DFT-r2SCAN predicts that Mn5Si (manganese silicide) (space group P-62m) has a lowest zone-centre optic mode frequency (negative when imaginary) of 159.4 cm⁻¹.
PET-OMat-S (machine-learned potential) gives NaIn2I3 (space group Immm) a lowest zone-centre optic mode frequency (negative when imaginary) of 24.48 cm⁻¹.
PET-OMat-S (machine-learned potential) predicts that Ag8Ge (silver germanide) (space group I4/mmm) has a lowest zone-centre optic mode frequency (negative when imaginary) of 70.85 cm⁻¹.
PET-MAD-S 1.6 (machine-learned potential) gives Ca2RhGeSn (space group C2/m) a lowest zone-centre optic mode frequency (negative when imaginary) of 63.33 cm⁻¹.
MACE-MPA-0 (machine-learned potential) gives MgLaAu2Zn2 (space group P-3m1) a lowest zone-centre optic mode frequency (negative when imaginary) of 52.23 cm⁻¹.
PET-MAD-S 1.6+D3(BJ) (machine-learned potential) gives CdSnAsSb (space group Cc) a lowest zone-centre optic mode frequency (negative when imaginary) of 39.32 cm⁻¹.
MACE-MPA-0 (machine-learned potential) predicts that Sc2ZrO (scandium zirconium oxide) (space group Cmmm) has a lowest zone-centre optic mode frequency (negative when imaginary) of 137.7 cm⁻¹.
EAM (force field) predicts that Ti2Al3 intermetallic (space group P4/m) has a lowest zone-centre optic mode frequency (negative when imaginary) of 188.6 cm⁻¹.
DFT-PBEsol gives Ag8Ga (space group I4/mmm) a lowest zone-centre optic mode frequency (negative when imaginary) of 82.90 cm⁻¹.
Stillinger-Weber (force field) predicts that CdHg4S2Se3 (space group Imm2) has a lowest zone-centre optic mode frequency (negative when imaginary) of 39.98 cm⁻¹.
Stillinger-Weber (force field) gives Cd2HgZn2S5 (cadmium mercury zinc sulfide) (space group Cm) a lowest zone-centre optic mode frequency (negative when imaginary) of 70.74 cm⁻¹.
MACE-MPA-0 (machine-learned potential) predicts that PtZn3 (space group Pmmn) has a lowest zone-centre optic mode frequency (negative when imaginary) of 64.56 cm⁻¹.